Computed values

rev-vdW-DF2 predicts that the elementary step MoO2Cl2* → MoOCl2* + O* on the Si termination of Mo3Si(110) at 5.9 nm⁻² I precoverage (slab cell with a surface area of 1.35 nm²) (remark: the barrier may be far too high, as the path may not begin at the reactant's lowest pose; the saddle has no imaginary mode on a rigid slab; the layer rearranges into a higher form than its reference, and a lower one may exist) has a breaking Mo-O bond distance at the TS of 3.20 Å, a net Bader charge of the adsorbate at the transition state of -2.54 e and a ZPE correction to the forward barrier of -0.01 eV.